DFT results

HSE06 + transition-state theory with r²SCAN prefactors predicts that interstitial H in amorphous InGaZnO4 (168-atom sample no. 1) (remark: a learned potential made the glass; the activation energy is too high, to judge by measurements) has a common logarithm of the defect's diffusion coefficient in cm² s⁻¹, charge state +1, 100 °C of -17.7 and a common logarithm of the defect's diffusion coefficient in cm² s⁻¹, charge state +1, 200 °C of -14.1.